DFT results

Within revPBE, MoP (P-6m2) (-3% biaxial strain in the (0001) plane) is found to have a N(E) within ~0.2 eV of EF of 0.365 states/eV per atom, an average vF of 6.588 10⁵ m/s, a ΔE vs. the undeformed cell of 30.39 meV/atom and a ⟨σ∥⟩ (tension positive) of -11.49 GPa.
Fe6TeSe5 (R3) (at 4 GPa) was studied in r2SCAN, where its calculated smallest valence-to-conduction band gap at the same k-point equals 0.666 eV.
L10 PdHg was studied in revPBE, where its N(E) within ~0.2 eV of EF equals 0.256 states/eV per atom and its average vF equals 9.948 10⁵ m/s.
GdOBr (P4/nmm) (-2% biaxial strain in the (001) plane) was studied in HSE06, where its highest spin moment of any atom equals 6.847 μB.
SiC3 (Imm2) (+1% uniaxial strain along [100]) was studied in PBE+D3(BJ), where its mh* (harmonic average over directions) equals 0.538 m_0.
Fe₂SiP (Pmc2₁) (AFM stacking of FM (100) layers) was studied in PBE, where its mean atomic volume equals 11.3 Å³/atom.
A sheet of lead(II) oxide (+2.4% in-plane uniaxial strain perpendicular to the shortest lattice vector) was studied in WC, where its electron affinity χ equals 2.12 eV.
Within r2SCAN, TiNbCo₄Al₂ (R3̄m) (remark: doubtful: it includes the strain energy of another functional's geometry) is found to have an E_form of -0.54 eV/atom.
NaCuH2S2 (Pccm) (+0.5% biaxial strain in the (010) plane) was studied in PBE (remark: doubtful), where its mh* (harmonic average over directions) equals 1.581 m_0.
Within PET-OMat-S+D3(BJ) (machine-learned potential), chalcopyrite cadmium silicon arsenide (I4̄2d) (biaxially strained by +4.5% in the (001) plane) is found to have a ΔE vs. the undeformed cell of 19.92 meV/atom and a ⟨σ∥⟩ (tension positive) of 2.772 GPa.
Within SevenNet-l3i5 (machine-learned potential), Ga₂CO (P3m1) is found to have a softest optical mode frequency at q = 0 (negative if unstable) of 109.9 cm-1.
Within LDA, Pt8GeSi7 (Pm) (on the lattice of Ni8GeSi7) is found to have a N(E) within ~0.4 eV of EF of 0.201 states/eV per atom.